amorphous oxide with a metal composition of In:Ga:Zn = 2:1:1, O atom (neighbours Ga at 1.96 Å (which has 5 O), In at 2.03 Å (5 O), In at 2.18 Å (5 O), In at 2.35 Å (6 O)), defect-free, melt-quenched sample 1, broadened by 1 eV, energy scale aligned to the experimental peak of ZnO by r²SCAN with a full core hole (remark: such values missed their lab check; a learned potential made the glass) -> location of the 5th of 5 maxima in the O K-edge absorption cross-section 543.1 eV
amorphous InGaZnO4, O atom (neighbours Zn at 1.95 Å (which has 5 O), In at 2.07 Å (5 O), In at 2.08 Å (6 O)), defect-free, quenched sample 7, 1 eV broadening, energy scale calibrated to ZnO's measured peak by r²SCAN with half a core hole (remark: such values missed their lab check; a learned potential made the glass) -> location of the 5th of 5 maxima in the O K-edge absorption cross-section 546.8 eV
amorphous In-Ga-Zn oxide (In:Ga:Zn = 4:1:1), O atom (neighbours In at 2.06 Å (which has 5 O), In at 2.13 Å (5 O), In at 2.21 Å (5 O), In at 2.45 Å (5 O); 2.4 Å from the defect) at an O vacancy (charge +2; the missing O was bonded to 2 In and 2 Ga; nearest metals Ga at 2.2 Å, In at 2.3 Å, In at 2.5 Å, Ga at 2.8 Å and Zn at 3.3 Å), 1 eV broadening, energy scale calibrated to ZnO's measured peak by r²SCAN with half a core hole (remark: such values missed their lab check; a learned potential made the glass; includes a lasting rearrangement of the glass) -> location of the 5th of 5 maxima in the O K-edge absorption cross-section 543.0 eV
amorphous oxide with a metal composition of In:Ga:Zn = 1:1:4, O atom (neighbours Ga at 1.88 Å (which has 5 O), Zn at 1.93 Å (4 O), In at 2.06 Å (5 O)), defect-free, melt-quenched sample 1, broadened by 1 eV, energy scale aligned to the experimental peak of ZnO by r²SCAN with half a core hole (remark: such values missed their lab check; a learned potential made the glass) -> location of the 5th of 5 maxima in the O K-edge absorption cross-section 546.9 eV
amorphous oxide with a metal composition of In:Ga:Zn = 2:1:2, O atom (neighbours Zn at 1.93 Å (which has 4 O), In at 2.09 Å (5 O), In at 2.14 Å (6 O); 2.01 Å from the defect) at an O vacancy (charge +2; the missing O was bonded to 2 In and 2 Zn; nearest metals Zn at 1.8 Å, In at 2.3 Å, Zn at 2.9 Å, In at 2.9 Å and Zn at 3.2 Å), broadening width 1 eV, energies corrected to reproduce the experimental peak in ZnO by r²SCAN with a full core hole (remark: such values missed their lab check; a learned potential made the glass) -> location of the 5th of 6 maxima in the O K-edge absorption cross-section 542.9 eV, location of the 6th of 6 maxima in the O K-edge absorption cross-section 547.0 eV
amorphous In-Ga-Zn oxide (In:Ga:Zn = 1:2:1), O atom (neighbours Ga at 1.86 Å (which has 5 O), In at 2.08 Å (5 O), In at 2.08 Å (5 O)), defect-free, quenched sample 2, 1 eV broadening, energy scale calibrated to ZnO's measured peak by LAK with a full core hole on r²SCAN geometries (remark: such values missed their lab check; a learned potential made the glass) -> location of the 5th of 5 maxima in the O K-edge absorption cross-section 546.4 eV
amorphous-phase In2O3, O atom (neighbours In at 2.13 Å (which has 5 O), In at 2.24 Å (5 O), In at 2.29 Å (5 O), In at 2.52 Å (6 O); 2.71 Å from the defect) at an O vacancy (charge +2; the missing O was bonded to 3 In; nearest metals In at 2.2 Å, In at 2.4 Å, In at 2.6 Å, In at 3.2 Å and In at 3.6 Å), broadening width 1 eV, energies corrected to reproduce the experimental peak in ZnO by r²SCAN with half a core hole (remark: such values missed their lab check; a learned potential made the glass) -> location of the 5th of 5 maxima in the O K-edge absorption cross-section 547.2 eV
amorphous oxide with a metal composition of In:Ga:Zn = 2:2:1, O atom (neighbours Zn at 1.95 Å (which has 4 O), In at 2.11 Å (5 O), In at 2.16 Å (6 O), In at 2.24 Å (6 O)), defect-free, melt-quenched sample 3, broadened by 1 eV, energy scale aligned to the experimental peak of ZnO by r²SCAN with a full core hole (remark: such values missed their lab check; a learned potential made the glass) -> location of the 5th of 5 maxima in the O K-edge absorption cross-section 547.1 eV
amorphous oxide with a metal composition of In:Ga:Zn = 5:1:6, O atom (neighbours Zn at 1.94 Å (which has 3 O), In at 2.09 Å (6 O), In at 2.16 Å (6 O); 3.1 Å from the defect) at an O vacancy (charge 0; the missing O was bonded to 1 In, 1 Ga and 1 Zn; nearest metals Zn at 1.5 Å, Ga at 1.7 Å, In at 2.7 Å, Zn at 3.2 Å and Zn at 3.4 Å), broadening width 1 eV, energies corrected to reproduce the experimental peak in ZnO by LAK with a full core hole on r²SCAN geometries (remark: such values missed their lab check; a learned potential made the glass; it may ionize in a larger cell) -> location of the 5th of 5 maxima in the O K-edge absorption cross-section 544.4 eV
amorphous InGaO_x (In/Ga = 3/1), O atom (neighbours Ga at 1.88 Å (which has 4 O), Ga at 1.94 Å (5 O), In at 2.12 Å (5 O); 2.93 Å from the defect) at an O vacancy (charge 0; the missing O was bonded to 3 In and 1 Ga; nearest metals Ga at 1.6 Å, In at 1.9 Å, In at 2.4 Å, In at 2.5 Å and In at 3.7 Å), broadening width 1 eV, energies corrected to reproduce the experimental peak in ZnO by r²SCAN with a full core hole (remark: such values missed their lab check; a learned potential made the glass) -> location of the 5th of 5 maxima in the O K-edge absorption cross-section 544.5 eV
amorphous In-Ga oxide (In:Ga = 1:1), O atom (neighbours Ga at 1.88 Å (which has 5 O), Ga at 1.89 Å (4 O), In at 2.17 Å (5 O)), defect-free, quenched sample 1, 1 eV broadening, energy scale calibrated to ZnO's measured peak by r²SCAN with half a core hole (remark: such values missed their lab check; a learned potential made the glass) -> location of the 5th of 5 maxima in the O K-edge absorption cross-section 545.9 eV
amorphous In-Ga-Zn oxide (In:Ga:Zn = 4:2:3), O atom (neighbours Zn at 1.89 Å (which has 4 O), In at 2.04 Å (5 O), In at 2.05 Å (5 O)), defect-free, quenched sample 3, 1 eV broadening, energy scale calibrated to ZnO's measured peak by r²SCAN with half a core hole (remark: such values missed their lab check; a learned potential made the glass) -> location of the 5th of 6 maxima in the O K-edge absorption cross-section 543.9 eV, location of the 6th of 6 maxima in the O K-edge absorption cross-section 546.9 eV
amorphous oxide with a metal composition of In:Ga:Zn = 1:3:2, O atom (neighbours Ga at 1.84 Å (which has 4 O), In at 2.09 Å (5 O), In at 2.16 Å (6 O)), defect-free, melt-quenched sample 3, broadened by 1 eV, energy scale aligned to the experimental peak of ZnO by r²SCAN with a full core hole (remark: such values missed their lab check; a learned potential made the glass) -> location of the 5th of 6 maxima in the O K-edge absorption cross-section 541.8 eV, location of the 6th of 6 maxima in the O K-edge absorption cross-section 544.3 eV
amorphous oxide with a metal composition of In:Ga:Zn = 1:3:6, O atom (neighbours Ga at 1.84 Å (which has 4 O), Zn at 1.94 Å (5 O), Zn at 2.31 Å (5 O), In at 2.34 Å (6 O)), defect-free, melt-quenched sample 1, broadened by 1 eV, energy scale aligned to the experimental peak of ZnO by LAK with a full core hole on r²SCAN geometries (remark: such values missed their lab check; a learned potential made the glass) -> location of the 5th of 5 maxima in the O K-edge absorption cross-section 543.9 eV